Ti2GaN [R-3m] / PBEsol (remark: without LO-TO splitting) / highest-frequency Γ mode without LO–TO splitting: 615 cm⁻¹
SrZrAu2 [P4/mmm] / PBEsol (remark: without LO-TO splitting) / highest-frequency Γ mode without LO–TO splitting: 157 cm⁻¹
CaZrP2 [R-3m] / PBEsol (remark: without LO-TO splitting) / highest-frequency Γ mode without LO–TO splitting: 327 cm⁻¹
ordered AlP0.8Sb0.2 [R3m] / PET-OMAD-S (machine-learned potential) (remark: without LO-TO splitting) / highest-frequency Γ mode without LO–TO splitting: 448 cm⁻¹
InAl4As4Sb [R3m] / PET-MAD-S 1.6+D3(BJ) (machine-learned potential) (remark: without LO-TO splitting) / highest-frequency Γ mode without LO–TO splitting: 386 cm⁻¹
Rb2Cd2H4ClF [I4/mmm] / PET-MAD-S 1.6 (machine-learned potential) (remark: without LO-TO splitting) / highest-frequency Γ mode without LO–TO splitting: 1066 cm⁻¹
Y2TeSeF2 [C2/m], under biaxial strain of -0.5% in the (010) plane / PBEsol (remark: without LO-TO splitting) / highest-frequency Γ mode without LO–TO splitting: 434 cm⁻¹
Ru [Pm-3n] / PBEsol (remark: without LO-TO splitting) / highest-frequency Γ mode without LO–TO splitting: 333 cm⁻¹
AgMg2GaO4 [I-42m], shear strain of +3.38% between the [001] and [100] directions / HSE06 (remark: without LO-TO splitting) / highest-frequency Γ mode without LO–TO splitting: 657 cm⁻¹
SrPtCuZn [R3m] / HSE06 (remark: without LO-TO splitting) / highest-frequency Γ mode without LO–TO splitting: 208 cm⁻¹
Al3GaSb2Bi2 [Fmm2], -3% [010] uniaxial strain, lateral dimensions fixed / HSE06 (remark: without LO-TO splitting) / highest-frequency Γ mode without LO–TO splitting: 335 cm⁻¹
MgBi4O8 [P-1], under biaxial strain of -2% in the (001) plane / PET-OMAD-S+D3(BJ) (machine-learned potential) (remark: without LO-TO splitting) / highest-frequency Γ mode without LO–TO splitting: 570 cm⁻¹
Li3Sb [Fm-3m], +2.4% shear strain between [110] and [001] / HSE06 (remark: without LO-TO splitting) / highest-frequency Γ mode without LO–TO splitting: 357 cm⁻¹
Ag2HgGeSe4 [I-42m] / r2SCAN (remark: without LO-TO splitting) / highest-frequency Γ mode without LO–TO splitting: 265 cm⁻¹
ZnSiN2 [R-3m], +0.8% uniaxial strain along [0001] / PBEsol (remark: without LO-TO splitting) / highest-frequency Γ mode without LO–TO splitting: 717 cm⁻¹
ZrPt2SSe5 [P3m1] / HSE06+D3(BJ) (remark: without LO-TO splitting) / highest-frequency Γ mode without LO–TO splitting: 338 cm⁻¹
YNiP [P6_3/mmc] / PET-OMat-S (machine-learned potential) (remark: without LO-TO splitting) / highest-frequency Γ mode without LO–TO splitting: 344 cm⁻¹
TaCrSiC3 [P3m1] / PET-OMat-S (machine-learned potential) (remark: without LO-TO splitting) / highest-frequency Γ mode without LO–TO splitting: 716 cm⁻¹
K2NaAuO [P4/mmm] / vdW-DF3-opt2 (remark: doubtful; without LO-TO splitting) / highest-frequency Γ mode without LO–TO splitting: 396 cm⁻¹
CaAuInGa [C2/m], at 3 GPa / PBEsol (remark: without LO-TO splitting) / highest-frequency Γ mode without LO–TO splitting: 217 cm⁻¹
K2SrSnTe4 [I-42m] / HSE12s (remark: without LO-TO splitting) / highest-frequency Γ mode without LO–TO splitting: 187 cm⁻¹
SrGaN [P4/nmm] / HSE06 (remark: without LO-TO splitting) / highest-frequency Γ mode without LO–TO splitting: 721 cm⁻¹
CsLiI2 [P4/nmm], +1.5% uniaxial strain along [001] / PBEsol (remark: without LO-TO splitting) / highest-frequency Γ mode without LO–TO splitting: 320 cm⁻¹
Ta2Pd [P4/nmm], shear strain of +1.5% between the [001] and [100] directions / r2SCAN (remark: without LO-TO splitting) / highest-frequency Γ mode without LO–TO splitting: 192 cm⁻¹